DFT results

Crystal  Space group  Case  Functional  Average displacement of first-nearest-neighbor atoms away from the defect site [Å]  Maximum host-atom displacement Δr_max [Å]
monoclinic Pt4Si4Ti3  C2/m  neutral Ti vacancy (14-fold site), 33-atom host supercell  DFT-r2SCAN  -0.010  0.093
tetragonal NaO2Rb5Te  P4/mmm  neutral Na vacancy, 36-atom host supercell  DFT-r2SCAN  0.381  0.381